Simulation summary

Li2ZrP2 (P-3m1); HSE06+D3; E_form: -1.13 eV/atom
breyite (CaSiO3) (P-1); r2SCAN; E_form: -3.26 eV/atom; vs observed: formation enthalpy = -390.6 kcal/mol (wollastonite, 298 K)